DFT results

Within r2SCAN on r2SCAN+rVV10 geometries, a C atom (in C6H15O3Si; bonded to 3 H and C; one of 3 alike) of the adsorbed product of the step O-H* + Si(OEt)4 → O-Si(OEt)3* + EtOH on α-cristobalite SiO2(101) with 4.9 single silanols per nm² (coverage 0.61 per nm²) (remark: the product may have lower forms) is found to have an atoms-in-molecules (AIM) charge on C in the ground state of 0.05 e, a Q_Bader of C (final state, incl. core-hole charge) of -1.09 e and a screening electrons gained by the adsorbate with the core hole (Bader count, which overstates charge transfer) of 0.05.